[DFT (LDA)] ordered Al0.625Ga0.375N (C222, no. 21), +1.5% [100] uniaxial strain (remark: doubtful): orientationally averaged effective hole mass (harmonic average) = 0.766 m₀
[optB88-vdW] HgN3 (mercurous azide) (P2_1/c, no. 14): orientationally averaged effective hole mass (harmonic average) = 0.859 m₀
[DFT-PBEsol] CdHgZn3Se5 (Imm2), +1% biaxial strain in the (001) plane: orientationally averaged effective hole mass (harmonic average) = 0.121 m₀, strain energy = 0.811 meV/atom, average in-plane stress (tensile positive) = 0.585 GPa
[DFT-r2SCAN] SnGe2SiO8 (Cmmm, no. 65), [010] axis strained by +1.6%, remaining dimensions unchanged: orientationally averaged effective hole mass (harmonic average) = 1.456 m₀, strain energy = 3.375 meV/atom, uniaxial stress (tension positive) = 7.496 GPa